Calculated properties

When Sr₄Ti₃O₁₀:Pb (Ruddlesden-Popper structure, 1 Pb in place of Sr per 2 f.u.) (at zero stress, P1 phase, undistorted RP axes with a ≤ b) is calculated with r2SCAN+rVV10 (remark: not checked against measurements; includes local shifts around the defects), the mean polar displacement Δ_Ti along a is 0.000 Å, the average polar displacement of Ti along b is 0.034 Å and the mean polar off-centring of titanium along the c axis is 0.006 Å.

We ran r2SCAN+rVV10 on TiO₂ (anatase, 16 f.u.) with Ti partially replaced by 1 Lu and 1 Ta (most stable configuration found, fully relaxed, Pm symmetry, ideal anatase axes, a ≤ b) (remark: not checked against measurements; includes local shifts around the defects) and found that its mean polar displacement Δ_Ti along a is 0.006 Å, its average polar displacement of Ti along b is 0.000 Å and its mean polar off-centring of titanium along the c axis is 0.002 Å.

We ran PBEsol on a (001)-oriented SrTiO₃/SrZrO₃ perovskite superlattice (1/3 cation-layer sequence, fully relaxed, Pc symmetry, pseudocubic axes ordered a ≤ b) (remark: not checked against measurements; omits the quantum motion that keeps real SrTiO3 non-polar) and found that its mean polar displacement Δ_Ti along a is 0.156 Å, its average polar displacement of Ti along b is 0.156 Å and its mean polar off-centring of titanium along the c axis is 0.004 Å.

When (Sc, W) co-doped rutile TiO₂ with 2 Sc and 1 W on Ti sites in 16 formula units (lowest-energy arrangement identified, zero stress, space group Cm (No. 8), axes of the ideal rutile cell with a ≤ b) is calculated with LDA (remark: not checked against measurements; the rutile cell can't hold a distortion that may lower it; functionals disagree on how polar it is; undoped rutile TiO2 comes out much too soft; includes local shifts around the defects), the mean polar displacement Δ_Ti along a is 0.013 Å, the average polar displacement of Ti along b is 0.013 Å and the mean polar off-centring of titanium along the c axis is 0.012 Å.